## Ca2La2Ir8As5P3 (Imm2)
OFR2 results
remark: doubtful: it includes the strain energy of another functional's geometry
energy of mixing from CaLaIr4P4 and CaLaIr4As4 in the P4/mmm structure: -11.48 meV/atom